DFT results

We ran OFR2 on the (010) surface of Sr2GeO4 (space group Fddd) (10.4 Å film) and found that its electron affinity (EA) is 2.27 eV.
When CsRbSbTl (space group Imm2, #44) is calculated with optB88-vdW (remark: doubtful: the gap is so narrow that the bands may be crossed or inverted), the computed E_gap is 0.04 eV.
When Pd₆WZn (space group P4/mmm, #123) is calculated with BLYP, the mean density of states in a window of roughly ±0.4 eV centred on E_F is 0.486 states/eV per atom.
We ran GGA-PBEsol on the (112̄0) facet of BiKPb (space group P6₃mc, #186) (9.3 Å film) and found that its surface energy is 0.28 J/m2.
When V5Co8 (space group R-3m) is calculated with MEAM (force field), the bulk modulus is 170 GPa.
We ran GGA-PBEsol on the Hg_Al defect (next to 6 Ni) in AlCuNiZr (space group P3̄m1, #164) (1 in 8) and found that its mean density of states in a window of roughly ±0.4 eV centred on E_F is 0.582 states/eV per atom.
We ran DFT-LDA on Ge₃N₄O₃Y₂ (space group P4̄2₁m, #113) and found that its computed minimum direct band gap is 2.777 eV.
When Al₂NiPd₃Zr₂ (space group P3m1, #156) is calculated with GGA-PBEsol, the formation enthalpy is -0.78 eV/atom.
When the (101̄0) facet of CoGeNi (space group P6̄2m, #189) (5.7 Å film) is calculated with HSE06 hybrid DFT, the mean density of states in a window of roughly ±0.2 eV centred on E_F is 0.230 states/eV per atom, the degree of spin polarisation around E_F is 35.99 % and the largest local spin magnetic moment μ_spin is 1.916 Bohr magnetons.
When CoIr₄Y (space group Cmmm, #65) is calculated with GGA-PBEsol, the mean density of states in a window of roughly ±0.4 eV centred on E_F is 1.304 states/eV per atom.
When Na substituting for Ca in Ba3Sr3Ca (space group P63/m) (25% Na) is calculated with SOGGA11, the mean density of states in a window of roughly ±0.4 eV centred on E_F is 1.584 states/eV per atom.
When the As_Se defect in Al₂Se₂Te (space group I4₁md, #109) (1 in 16) is calculated with r2SCAN meta-GGA, the total spin moment per cell is 1 Bohr magnetons and the largest local spin magnetic moment μ_spin is 0.357 Bohr magnetons.